{"compound": "orthorhombic MoSTe", "space_group": "Pmmn", "system": "ultrathin sheet, 1-layer slab", "method": "rVV10", "theoretical smallest direct gap [eV]": 1.151}
{"compound": "trigonal CGe₃Si₂", "space_group": "P3m1", "system": "(11-20) surface plane, 9.3 Å thick", "method": "BEEF-vdW", "remark": "doubtful: the gap is so narrow that the bands may be crossed or inverted", "theoretical smallest direct gap [eV]": 0.080}
{"compound": "monoclinic Al₂Te₅", "space_group": "C2/m", "method": "vdW-DF-C09", "theoretical smallest direct gap [eV]": 1.394}
{"compound": "orthorhombic Al₅P₂Sb₃", "space_group": "Imm2", "method": "r2SCAN", "theoretical smallest direct gap [eV]": 0.747}
{"compound": "orthorhombic Hg₂S₃Zn", "space_group": "Cmc2₁", "system": "(100) surface plane, 12.1 Å thick", "method": "HSE06", "theoretical smallest direct gap [eV]": 1.951}
{"compound": "orthorhombic Al₄AsGaSb₄", "space_group": "Imm2", "system": "(100) surface plane, 8.6 Å thick", "method": "HSEsol", "theoretical smallest direct gap [eV]": 1.389}
{"compound": "rhombohedral KN₃ (potassium azide)", "space_group": "R-3m", "method": "LAK", "theoretical smallest direct gap [eV]": 4.391}
{"compound": "triclinic BaBi₂F₁₂", "space_group": "P-1", "system": "ultrathin sheet, 1-layer slab", "method": "HISS", "theoretical smallest direct gap [eV]": 6.193}
{"compound": "tetragonal Cu₂Li₂S₄Ti", "space_group": "I-42m", "system": "(001) surface plane, 11.2 Å thick", "method": "PBEsol", "theoretical smallest direct gap [eV]": 1.927}
{"compound": "orthorhombic AtHfN", "space_group": "Pmmn", "method": "HSE06+D3", "theoretical smallest direct gap [eV]": 1.934, "hole mass (harmonic mean over directions) [m_e]": 0.292}
{"compound": "monoclinic Hf₂S₉SeSn₃", "space_group": "Cm", "system": "ultrathin sheet, thickness of 2 layers", "method": "HSEsol", "theoretical smallest direct gap [eV]": 2.054}
{"compound": "monoclinic CsInP₂Zn", "space_group": "C2/m", "system": "(100) surface plane, 13.3 Å thick", "method": "HISS+SOC", "theoretical smallest direct gap [eV]": 1.672}